Computed values

| Formula | Space group | Method | Result |
|---|---|---|---|
| GaCl | C2/m | HSE06+D3 | computed E_g 1.2 eV |
| BaSr2Pt3 | P-62m | r2SCAN+rVV10 | cell volume per atom 28 Å³/atom |